Calculated properties

HSE06 predicts that the (010) surface of Sc3InGaN5 [Imm2] (9.0 Å film) has a calculated smallest direct gap of 2.067 eV.

HSE06 predicts that a substitutional Pb impurity at the Tl site (PbTl) in Tl2ZrBr6 [C2/m] (site fraction 1/8) has a calculated widest gap near the Fermi level of 2.819 eV, a calculated gap between filled and empty levels of 0.655 eV, a net spin moment of the cell of 1 μB and a largest spin moment on one atom of 0.623 μB.

r2SCAN predicts that IrInO4 [I41md] has a volume of 11.8 Å³/atom.

r2SCAN predicts that a (101) slab of Ti3MoRu2 [P4/mmm] (thickness t = 11.6 Å) has a mean distance to the nearest neighbour of 2.589 Å, a distance between the film's outermost nuclei of 10.39 Å and a shortest distance between two atoms of 2.485 Å.

LDA predicts that a (010) slab of CuIn2Se3Cl [Cm] (thickness t = 10.2 Å) has a calculated smallest direct gap of 0.847 eV.

SevenNet-0 (machine-learned potential) gives a substitutional Fe impurity at the Ag site (FeAg) in silver aluminum sulfide [P3m1] (site fraction 1/9) a substitution energy of 0.64 eV.

HSE12 predicts that a (11-20) slab of CoAg [P3m1] (thickness t = 8.1 Å) (remark: doubtful: the cells may be in different spin or electronic states, so their differences needn't come from the stated change) has a density of states within about 0.2 eV of the Fermi level of 0.251 states/eV per atom, a spin polarisation near the Fermi level of -12.33 % and a largest spin moment on one atom of 2.085 μB.

LC-ωPBE predicts that a substitutional Ge impurity at the Al site (GeAl) (4-fold site) in θ-alumina (site fraction 1/24) has a calculated gap between filled and empty levels of 7.082 eV, a net spin moment of the cell of 1 μB and a largest spin moment on one atom of 0.319 μB.

PBEsol predicts that a substitutional Pb impurity at the Al site (PbAl) in IrCuAl2 [Fm-3m] (site fraction 1/16) has a density of states within about 0.4 eV of the Fermi level of 0.379 states/eV per atom.

r2SCAN gives Ni substituting for Pt (next to 12 Pt) in Pt7Sn [Fm-3m] (1 in 28) a lattice constant a of 7.948 Å, a mean distance from the doped site to its 12 nearest neighbours of 2.770 Å and a change in volume per atom of -0.697 %.

PBEsol predicts that Ni3ZnAl2 [P4/mmm] has an elastic constant C33 of 195.9 GPa, an elastic constant C44 of 125.2 GPa and a Poisson's ratio (Hill average) of 0.335.

r2SCAN predicts that NiCu2 [P-3m1] has a volume of 11.0 Å³/atom.

LDA predicts that La8Sb2Te4SeS [C2/m] has a density of states within about 0.4 eV of the Fermi level of 0.581 states/eV per atom.

r2SCAN gives a substitutional La impurity at the Y site (LaY) in yttrium fluoride [P-3c1] (site fraction 1/6) a lattice constant a of 6.846 Å, a lattice constant c of 7.014 Å, a mean distance from the doped site to its 9 nearest neighbours of 2.458 Å and a change in volume per atom of 3.403 %.

HSE06 gives a neutral Ti-on-Pd antisite defect (TiPd) in TiPd4 [I4/m] (Pd-rich environment, 30 atoms per supercell) (remark: doubtful: it includes the strain energy of another functional's geometry) a defect formation energy of 1.79 eV.

HSE06 gives Ti2TaCo3 [P4/mmm] a density of states within about 0.2 eV of the Fermi level of 0.631 states/eV per atom.